OH-terminated amorphous Al2O3 (7.2 OH nm⁻²), O atom (bonded to W) of intact adsorbed WOCl4, coverage 0.90 per nm² by PBEsol ΔSCF on r2SCAN+rVV10 geometries (remark: its lab check passed, but had no case like this; one small patch, and a learned potential made the glass; the surface is metastable, as it has a lower form; a bond of the surface opens; less sure, as electrons probably drifted into a level that the hole pulls down) -> O 1s binding energy (referenced to the vacuum level of the adsorbate-free surface, calibrated to one measured line) 536.53 eV, O 1s CLS relative to the substrate component 0.49 eV
gaseous SeCl(NEtMe) by PBE0-D3(BJ) -> permanent electric dipole moment 2.90 D, HOMO energy, E_HOMO -6.53 eV, calculated HOMO/LUMO gap, ΔEH-L 4.81 eV, zero-point vibrational correction 294.7 kJ mol⁻¹, S°(298 K) 388 J/(mol K), harmonic IR peak position of the most intense band 3016 1/cm
bare anatase TiO2(101), ordered monolayer of the phosphonic acid C8H19O3P (R-PO(OH)2 → RPO3H* + H*, R = octyl, H* on a surface anion), 3.45 molecules per nm², 2 per cell by r2SCAN+rVV10 on rev-vdW-DF2 geometries (remark: not checked against measurements) -> ΔE_rxn per molecule (vs uncoated surface + gas, negative if favourable) -2.95 eV
zirconium atom replacing molybdenum next to a missing tellurium atom in a free-standing 2H-MoTe2 monolayer by hybrid DFT (HSE06) (remark: such values missed their lab check) -> ε(-1/-2) − Ev 1.26 eV, Ec − ε(-1/-2) 0.31 eV, vacuum-aligned ε(-1/-2) -3.96 eV
tetratin triphosphide (Sn4P3) [#166], r2SCAN structure by DFT (PBEsol) -> (ρ₀λ)_a, constant mean free path 16.2 ×10⁻¹⁶ Ω m², (ρ₀λ)_c, constant mean free path 29.6 ×10⁻¹⁶ Ω m², resistivity-mean free path product ρλ in the constant-λ approximation (from the orientationally averaged conductivity) 19.1 ×10⁻¹⁶ Ω m²
atomic F adsorbate/Co(0001) system by RPBE//rev-vdW-DF2 (remark: the same calculation in rev-vdW-DF2 missed its lab check) -> E_ads (negative if bound) -3.87 eV, E_f (vs. HF(g), H2(g)) -0.19 eV
the aqueous cleavage of the Si-O bond of SiH2(OH)-OSiH3 (a cluster model of hydrogen silsesquioxane) by water (helped by H3PO4), 3 further explicit waters, etchant at 1 mol/L, associative path by r2SCAN-D4/SMD//B3LYP-D4 (remark: this method missed its lab check) -> Gibbs free energy of association of the separated reactants into the reactant complex at 25 °C 25.7 kJ mol⁻¹, ΔG of TS1 for Si-O bond formation at 25 °C with respect to the separate reactants 50.0 kJ mol⁻¹, Gibbs free energy change for forming the intermediate adduct from the separated reactants at 25 °C 48.9 kJ mol⁻¹, G(TS2) − ΣG(isolated reactants) for Si–O bond breaking with 4 H transfers at 25 °C 58.1 kJ mol⁻¹, G(product complex) − G(separated reactants) at 25 °C 31.1 kJ mol⁻¹
bare TiN(100), pentanenitrile adsorbed, 1.16 nm² cell by r2SCAN+rVV10 (remark: not checked against measurements) -> E_ads of the molecule (negative = bound) -1.06 eV
CH3NH2* dissociation into CH3* and NH2* on the Al-terminated θ-CuAl2(001) surface by RPBE//rev-vdW-DF2 -> activation energy from the adsorbed reactant 2.00 eV, TS energy vs. gas-phase reactant 1.37 eV
Sr adatom on a free-standing 1T-SnS2 monolayer containing a single top-layer S vacancy by HSE06+rVV10 on r2SCAN+rVV10 geometries (remark: the same calculation in r2SCAN+rVV10 missed its lab check) -> E_ads at the most favorable site, referenced to the isolated atom, positive for binding 5.08 eV, most favorable site energy, adatom on the perfect sheet as reference -1.32 eV
amorphous HfO2 with 6.7 OH per nm², reaction O-H* + Hf(MeCp)2Me2 → O-Hf(MeCp)2Me* + CH4 (Hf(MeCp)2Me2 = dimethylbis(methylcyclopentadienyl)hafnium) at a full inhibitor layer of bis(dimethylamino)dimethylsilane (bound by SiMe2(NMe2)2 + H* → SiC4H12N* + C2H7N; 1.7 per nm²), less one molecule per cell,, 1.19 nm² cell, gas at 10 Pa by transition-state theory on HSE06-D3(BJ)//r2SCAN+rVV10 (remark: not checked against measurements; one patch of a glass that a learned potential made; with estimated vibrations) -> Arrhenius activation energy referenced to the adsorbed state at 250 °C 1.09 eV, log10 of the rate constant from the adsorbed state in s⁻¹ at 250 °C 1.0, decadic logarithm of the reverse reaction rate constant, k in s⁻¹, at 250 °C -9.1, Arrhenius activation energy for product desorption into the gas phase at 250 °C 0.19 eV, log10 of the first-order rate constant for desorption of the gaseous product in s⁻¹ at 250 °C 11.1, lg of the reactive collision probability at the surface at 250 °C -2.9
a-In–Ga–Zn–O with cation ratio In:Ga:Zn = 5:1:3, In atom (bonded to 5 O; 3.46 Å from the defect) at an O vacancy holding two H (charge 0; as two H on metals; the missing O was bonded to 3 In and 1 Zn; nearest metals In at 2.0 Å, In at 2.5 Å, Zn at 2.5 Å, In at 2.7 Å and In at 2.8 Å) by HSE06 on r2SCAN geometries (remark: such values missed their lab check, which had only other elements; a learned potential made the glass; includes a lasting rearrangement of the glass) -> ¹¹⁵In quadrupolar coupling constant C_Q -188 MHz
gaseous MoF6, name: molybdenum hexafluoride by r2SCAN-D4//ωB97X-D3(BJ) (remark: not checked against measurements) -> IP_vert 14.32 eV, adiabatic ionisation potential (AIP) 13.54 eV, vertical electron affinity (VEA) 2.95 eV, electron affinity E(optimized neutral) − E(optimized anion) 3.59 eV, VDE (anion) 3.84 eV
α-quartz silicon dioxide [#154], C-on-Si substitution paired with an Al-on-Si substitution, charge +1, spin 1, about C1 symmetry, nucleus: O with 1 Si at 1.61 Å and 1 Al at 1.69 Å, 3.37 Å from the atom with the most spin by hybrid DFT (HSE06) -> principal component of A(¹⁷O) with the smallest absolute value 0.32 MHz, intermediate-magnitude principal value of the ¹⁷O hyperfine tensor 1.36 MHz, ¹⁷O principal hyperfine coupling constant (largest in magnitude) -23.1 MHz, A_iso^core(¹⁷O) 6.94 MHz
the gas-phase dissociative electron attachment e⁻ + ScF3 → ScF2 + F⁻ by CCSD(T)//ωB97X-D3(BJ) (remark: not checked against measurements) -> thermochemical threshold at 0 K 3.58 eV
hydroxylated monoclinic ZrO2 (-111) surface with a bridging OH density of 4.5 nm⁻², tricarbonyl(trimethylenemethane)ruthenium adsorbed on a full inhibitor layer of butanethiol (bound by BuSH + OH* → C4H9S* + H2O; 3.0 per nm²), 1.33 nm² cell, gas at 10 Pa by transition-state theory on HSE06-D3(BJ)//r2SCAN+rVV10 (remark: not checked against measurements; with estimated vibrations) -> log10 of the fractional coverage of physisorbed or chemisorbed intact molecules in equilibrium with the gas at 250 °C, not counting reactions -5.8
second transition state in the aqueous cleavage of the Ge-H bond of GeH(SiH3)F-H (a cluster model of SiGe) by HF2⁻, 3 further explicit waters, etchant at 1 mol/L, associative path; at this point: Ge-H breaks and H transfer by ωB97M-V/SMD//B3LYP-D4 -> Ge-H Wiberg bond order (bond to the leaving group) 0.30, IAO atomic charge at the Ge centre 0.98 e, leaving H atom charge (IAO) -0.25 e
a-In–Ga–Zn–O with cation ratio In:Ga:Zn = 1:1:2, O atom (bonded to 1 In and 3 Zn; 3.58 Å from the defect) at interstitial H (charge -1; as H on metal; nearest metals Zn at 1.7 Å, In at 1.9 Å, Zn at 2.3 Å, Zn at 2.9 Å and Ga at 3.1 Å) by HSE06 on r2SCAN geometries (remark: such values missed their lab check; a learned potential made the glass; usually not the lowest form at this charge; includes a lasting rearrangement of the glass) -> ¹⁷O NMR quadrupolar coupling parameter C_Q 0.98 MHz
Ir(111) with a quarter monolayer of O adsorbed at fcc hollows in a (2×2) pattern, C atom (in CO; bonded to O, and to O and Ir of the surface) of reacted dicobalt hexacarbonyl tert-butylacetylene (split into C10H10Co2O4 (on Ir), CO (on Ir and O) and CO2 (with O from the slab, with no bond to the surface)), coverage 0.98 per nm² by r2SCAN+rVV10 (remark: other products may be lower) -> C–O bond length 1.21 Å, r(C_ads–O_surf) 1.30 Å, r(C_ads–Ir_surf) 2.09 Å, height z (z = 0 at the top heavy atom of the adsorbate-free surface) 0.8 Å
bare RuAl(110), Cl atom (in Cl3OW; bonded to W, and to Al and 2 Ru of the surface) of reacted WOCl4 (split into Cl3OW (on Al and Ru) and Cl (on Al and Ru)), coverage 1.00 per nm² by r2SCAN+rVV10 (remark: other products may be lower) -> Cl–W bond length 2.87 Å, r(Cl_ads–Al_surf) 2.41 Å, shortest Cl(adsorbate)–Ru(surface) bond length 2.55 Å, distance from Cl to the farthest surface Ru atom bonded to it 2.60 Å, height z (z = 0 at the top heavy atom of the adsorbate-free surface) 2.0 Å
wurtzite gallium(III) nitride [#186], H in an interstitial position, charge 0, spin 1/2, about C3v symmetry, nucleus: Ga with 4 N at 1.94 to 1.96 Å, 3.8 Å from the atom with the most spin, mean of 3 alike by PBEsol on HSE06 geometries (remark: this charge is never the stable one) -> ⁶⁹Ga quadrupolar coupling constant CQ 2.56 MHz, spin-up minus spin-down electron count in the atom's Voronoi cell 0.003 electrons
gaseous WCl5(C2H4), name: pentachloro(ethylene)tungsten by ωB97X-D3(BJ) -> W partial atomic charge (Hirshfeld) 0.50 e, minimum Hirshfeld atomic charge q(Cl) -0.17 e, most positive stockholder (Hirshfeld) charge of any Cl atom -0.09 e, Hirshfeld charge of the ethene ligand 0.11 e, Hirshfeld ρs(W) 0.73, minimum Hirshfeld atomic spin population ρs(Cl) 0.00
bare Cu(111) vs. methylated a-SiO2 as a SiOCH model (2.8 nm⁻² Si-CH3, 1.4 nm⁻² OH), initial uptake of bis(ethylcyclopentadienyl)ruthenium after the inhibitor hexafluoroacetylacetone (enol) (100 Pa; a full layer wherever it stays), precursor at 10 Pa by transition-state theory on r2SCAN+rVV10 (no better than guessing on published processes) (remark: this method missed its lab check on sticking probabilities; first steps on ideal surfaces, not a film's selectivity; one patch of a glass that a learned potential made; the slab may have a lower form; this approach missed its lab check on selectivity; uptake on Cu(111) may be too high; uptake on SiOCH may be too high) -> log10 of the uptake rate ratio of Cu(111) to SiOCH at 250 °C 7.3, log10 of the uptake rate ratio of Cu(111) to SiOCH at 350 °C 5.4
IGZO (InGaZnO4) [#10], O interstitial paired with an Al-on-Ga substitution, Ga and Zn ordered in rows, charge 0, Cs symmetry by PBEsol at r2SCAN's lattice -> O–O bond length at the defect 1.444 Å, mean separation of the defect's aluminum atom from 5 neighbouring oxygen atoms 1.853 Å